HISS + transition-state theory with a kT/h prefactor predicts that an O-vacancy defect near the SiO₂–4H-SiC(112̄0) interface (0.0 Å into the amorphous SiO2 from interface 1, total charge 0, reaction: Si-Si + H2O → Si-OH + H-Si) (remark: one path at one site in one model; an end point may not be fully relaxed; may include a change elsewhere in the stack; the path dips below its start; not checked against measurements) has a log10 of the ZPE-corrected forward rate constant in s⁻¹ at 125 °C of -1.8 and a log10 of the ZPE-corrected forward rate constant in s⁻¹ at 400 °C of 4.5.

r2SCAN+rVV10 + transition-state theory with a kT/h prefactor predicts that a Si dangling bond (backed by two O and one Si) near the interface of SiO2 on Si(110) (1.4 Å into the amorphous SiO2 from interface 1, total charge 0, reaction: Si• + HCl → Si-Cl + H) (remark: one path at one site in one model; not checked against measurements) has a log10 of the ZPE-corrected forward rate constant in s⁻¹ at 125 °C of 6.9, a log10 of the ZPE-corrected forward rate constant in s⁻¹ at 400 °C of 9.6, a log10 of the reverse-reaction rate per second with zero-point vibrational energy correction, 125 °C of 4.5 and a log10 of the reverse-reaction rate per second with zero-point vibrational energy correction, 400 °C of 8.2.